First-principles data

LaNb7O19 (No. 150) by HSE06, with a core hole → HSE06 site-to-site O 1s BE range (max − min) 0.98 eV
CsTaW6SbO24(NO2) (No. 146), element: O by HSE06, with a core hole → HSE06 site-to-site O 1s BE range (max − min) 8.07 eV
delafossite LaCuO2 (R-3m), element: O by HSE06, with a core hole → HSE06 site-to-site O 1s BE range (max − min) 0.00 eV